Calculated properties

DD-PBE0 on HSE06 geometries predicts that the Ti_Hf–F_O center in monoclinic HfO2 (charge -1, spin 1, on the O site with 3 Hf at a mean 2.08 Å, about C1 symmetry, nucleus: Hf with 7 O at 2.06 to 2.25 Å, 4.0 Å from the atom with the most spin) (remark: hardly checked against measurements for such a metal; the isotropic part lacks core polarization) has an isotropic hyperfine coupling constant of ¹⁷⁷Hf of 2.65 MHz and a ¹⁷⁷Hf dipolar HFC A_dip (A∥ = A_iso + 2A_dip) of 0.21 MHz.